Calculated properties

Task: estimate the r²SCAN shifted to the HSE06 gap+SOC result for Ba4OI6 (P63mc).
Answer: refractive index for 589 nm light polarised normal to the c axis 2.04 and refractive index along the c axis at 589 nm 2.05

Task: estimate the r²SCAN shifted to the HSE06 gap result for CsNa2NbO4 (I-42m).
Answer: refractive index for 589 nm light polarised normal to the c axis 1.76 and refractive index along the c axis at 589 nm 1.77